First-principles data

ZnHfN2 (P3m1)
functional: HSE
HSE06 lattice thermal conductivity along the most conductive direction at 300 K: 10.59 W m-1 K-1

Lu3AlO6 (Cmc21)
functional: r2SCAN+rVV10, for one domain at 0 K
magnitude of d_33 along [001]: 1.5 pC/N